Computed values

r2SCAN ΔSCF on r2SCAN+rVV10 geometries predicts that a surface Ta atom (bonded to H and 5 N, and to Si of the adsorbate; 0.4 Å below the adsorbate-free surface's top heavy atom) beside reacted SiH3(NiPr2) (split into C6H16NSi (on N and Ta) and H (on Ta)) on uncovered, distorted (100) face of TaN in its cubic phase (at a coverage of 0.65/nm²) (remark: its lab check passed, but had no case like this; the thin slab distorts; the surface is metastable, as it has a lower form; the slab is probably too thin, so it may be 0.4 eV off; its calibration, in a metal, may not carry over; other products may be lower) has a Ta 4f7/2 BE (vs. E_F, one-point calibration to experiment) of 23.70 eV.